First-principles data

orthorhombic SiGeO₄ (space group #65), (1,1) superlattice by rigid-ion Morse (force field) → volume 8.9 Å³/atom